Simulation summary

Calculations on Fe1 O48 Sc7 Sr16 W8 [P$\bar{1}$] with r2SCAN+U (remark: the magnetic order is undecided) yield a max. atomic moment of 3.42 μB, a saturation magnetic polarisation J$_s$ of 0.01 T, an abs((N_↑ − N_↓)/(N_↑ + N_↓)) at E$_F$ of 100 % and a FM stabilisation energy against the most favourable competing order of -3 meV per magnetic atom.

Calculations on Ni3Ga2TiO8 [R-3m] with r2SCAN meta-GGA yield a max. atomic moment of 1.63 μB, a saturation magnetic polarisation J$_s$ of 0.00 T and a FM stabilisation energy against the most favourable competing order of -7 meV per magnetic atom.